DFT results

Compound, System, Functional, Remark, E_IS relative to neutral site + H₂(g) [eV], "TS energy referenced to the separated reactants, neutral site and gas-phase H₂ [eV]", Formation energy of the final state from the neutral site and gas-phase H₂ [eV]
a regular Zn-O bond near the interface of amorphous HfO2 on amorphous In3GaZn2O8, "0.4 Å into the amorphous HfO2 from interface 2, total charge 0, reaction: Zn-O + H2 → Zn-H + H-O", HSE, one path at one site in one model; the bonds that change differ from those named; not checked against measurements, 0.91, 1.82, 0.93
"V_O near the a-SiO₂/a-InGaZnO₄ interface, model 2", "1.8 Å into the amorphous SiO2 from interface 2, total charge 0, reaction: the O vacancy + H2 → 2 H on its cations", RPBE, one path at one site in one model; not checked against measurements, 0.22, 2.18, 0.61
regular near-interfacial C-C bond in SiO₂-on-4H-SiC model 4 (polar basal planes), "1.1 Å into the 4H-SiC from interface 1, the Si face, (0001), of 4H-SiC against SiO2, total charge 0, reaction: C-C + H2 → C-H + H-C", r2SCAN+rVV10, one path at one site in one model; not checked against measurements, 0.03, 3.34, -0.15
regular Si-N bond near the interface of Si3N4 on Si(001), "0.5 Å into the Si from interface 1, total charge 0, reaction: Si-N + H2 → Si-H + H-N", r²SCAN, one path at one site in one model; not checked against measurements, 0.19, 1.67, 0.16